With SevenNet-0 (machine-learned potential), we obtain for Ba2ZrSnO6 (space group P4/mmm) a volume of 15 Å³ per atom. Calculations on ScBi2FeO6 (space group R3) ((0001) in-plane biaxial strain of +0.5%) with DFT (PBE) yield a volume of 14 Å³ per atom.